First-principles data

a-GaZnO (Ga:Zn = 5:1), Ga atom (bonded to 4 O; 3.97 Å from the defect) at an O vacancy holding one H (charge +1; as H on metal; the missing O was bonded to 3 Ga and 1 Zn; nearest metals Ga at 1.7 Å, Ga at 2.1 Å, Ga at 2.3 Å, Zn at 2.8 Å and Ga at 3.5 Å) | HSE06 on r2SCAN geometries (remark: such values missed their lab check; a learned potential made the glass) | ⁷¹Ga quadrupolar coupling constant C_Q 21.9 MHz
a-Ga₂O₃, Ga atom (bonded to 4 O; 2.72 Å from the defect) at an O vacancy (charge +2; the missing O was bonded to 3 Ga; nearest metals Ga at 1.6 Å, Ga at 2.5 Å, Ga at 2.7 Å, Ga at 3.2 Å and Ga at 3.3 Å) | LAK on r2SCAN geometries (remark: such values missed their lab check; a learned potential made the glass) | ⁷¹Ga quadrupolar coupling constant C_Q 7.4 MHz
a-InGaO (In:Ga = 1:2), Ga atom (bonded to 4 O at 1.86 to 1.92 Å), defect-free, melt-quenched sample 3 | r2SCAN meta-GGA (remark: such values missed their lab check; a learned potential made the glass) | ⁷¹Ga quadrupolar coupling constant C_Q -11.0 MHz | quadrupole asymmetry parameter η 0.89
amorphous 1:4:1 indium-gallium-zinc oxide, Ga atom (bonded to 4 O at 1.81 to 1.89 Å) (the 2nd highest in coupling of 4 such), defect-free, melt-quenched sample 3 | r2SCAN meta-GGA (remark: such values missed their lab check; a learned potential made the glass) | ⁷¹Ga quadrupolar coupling constant C_Q 21.5 MHz | quadrupole asymmetry parameter η 0.38